Calculated properties

r²SCAN+rVV10 run on rhombohedral GaHfSe₃ in R3̄, no. 148 finished: magnetic moment = 0.00 μB/atom
DFT (r2SCAN) run on monoclinic Al₁₇P₁₈H₃ in Cm, no. 8 finished: magnetic moment = 0.00 μB/atom
DFT (r2SCAN) run on hexagonal AgZnSiO₂(BO₃) in P6₅, no. 170 finished: magnetic moment = 0.00 μB/atom
hybrid DFT (HSE06) run on tetragonal K₄BaTeBr₄ in I4/m, no. 87 finished: magnetic moment = 0.00 μB/atom
r²SCAN+rVV10 run on SrB2O4 in P21/c finished: magnetic moment = 0.00 μB/atom
r²SCAN+rVV10 run on tetragonal Rb₂InI₃F₂ in P4/mmm, no. 123 finished: magnetic moment = 0.00 μB/atom
r²SCAN+U run on rhombohedral MgNi₇Si₄O₁₆ in R3̄m, no. 166 (remark: the magnetic order is undecided) finished: magnetic moment = 0.07 μB/atom
DFT (PBEsol) run on monoclinic RbZn₄SbTe₃O₁₆ in P2/m, no. 10 finished: magnetic moment = 0.00 μB/atom
DFT (r2SCAN) run on tetragonal Ca₂Co₁₄B in P4₂/mnm, no. 136 finished: magnetic moment = 1.38 μB/atom
r²SCANh run on beta-BaZn2As2 in I4/mmm finished: magnetic moment = 0.00 μB/atom
HSE06+D3 run on orthorhombic BiSbSe₂S in Pnma, no. 62 finished: magnetic moment = 0.00 μB/atom
DFT (r2SCAN) run on monoclinic SnTe₃ in P2₁, no. 4 finished: magnetic moment = 0.00 μB/atom
DFT (r2SCAN) run on orthorhombic In₂HfO₅ in Pnma, no. 62 finished: magnetic moment = 0.00 μB/atom
DFT (r2SCAN) run on cubic Pd₃Sb in Pm3̄m, no. 221 finished: magnetic moment = 0.00 μB/atom
r²SCAN+rVV10 run on orthorhombic Rh₅Zn₂In₅ in Pmn2₁, no. 31 finished: magnetic moment = 0.00 μB/atom
r²SCAN+rVV10 run on rhombohedral Tl₂BaO₂ in R3̄m, no. 166 finished: magnetic moment = 0.00 μB/atom
DFT (r2SCAN) run on hexagonal Ru₂Ir₃B₃ in P6̄m2, no. 187 finished: magnetic moment = 0.11 μB/atom
r²SCAN+rVV10 run on tetragonal Cs₂(SH)(SeH) in P4₂/m, no. 84 finished: magnetic moment = 0.00 μB/atom
DFT (r2SCAN) run on garnet-type Ca₃Tm₂Ge₃O₁₂ (remark: 4f moments left out) finished: magnetic moment = 0.00 μB/atom
hybrid DFT (HSE06) run on chalcopyrite Ga₀.₅Al₀.₅As finished: magnetic moment = 0.00 μB/atom
DFT (r2SCAN) run on hexagonal Mg₂PtAl in P6₃/mmc, no. 194 finished: magnetic moment = 0.00 μB/atom
DFT (r2SCAN) run on orthorhombic WRu₂Ir in Ama2, no. 40 finished: magnetic moment = 0.00 μB/atom
hybrid DFT (HSE06) run on monoclinic MgZnSnIrSbO₈ in P2, no. 3 finished: magnetic moment = 0.00 μB/atom
DFT (r2SCAN) run on orthorhombic Zr₆Zn₇Al₁₃ in Cmmm, no. 65 finished: magnetic moment = 0.00 μB/atom
DFT (r2SCAN) run on orthorhombic Fe₃Al₃Si₂ in Pnna, no. 52 finished: magnetic moment = 0.12 μB/atom
DFT (r2SCAN) run on tetragonal Ba(O₂)₄ in I4/m, no. 87 finished: magnetic moment = 0.00 μB/atom
DFT (r2SCAN) run on cubic Mg₁₂Cd₄Se₁₅ in I4̄3m, no. 217 finished: magnetic moment = 0.00 μB/atom
r²SCAN+rVV10 run on monoclinic CsRh₄₈Te₈ in P2/m, no. 10 finished: magnetic moment = 0.00 μB/atom
HSEsol run on rhombohedral NaLi₂Sr₈Cu₂Si₄Cl₅ in R3̄m, no. 166 finished: magnetic moment = 0.00 μB/atom
DFT (r2SCAN) run on Ni2VPb in Cmmm finished: magnetic moment = 0.00 μB/atom
DFT (r2SCAN) run on monoclinic Lu₆Hf₃N₁₀ in C2/m, no. 12 finished: magnetic moment = 0.00 μB/atom
r²SCAN+rVV10 run on La4Ir2Te in R-3m finished: magnetic moment = 0.00 μB/atom